Simulation summary

Within first-order quasi-harmonic phonons in HSE06 (with r2SCAN's k-mesh correction), GaAlTe3 in Cc is found to have a share of the positive part of the expansion at 300 K that modes with a negative Grüneisen parameter cancel, by HSE06 of 0.00 %.
Within first-order quasi-harmonic phonons in HSE06 (with r2SCAN's k-mesh correction), cubic calcium fluoride is found to have a share of the positive part of the expansion at 300 K that modes with a negative Grüneisen parameter cancel, by HSE06 of 0.00 %.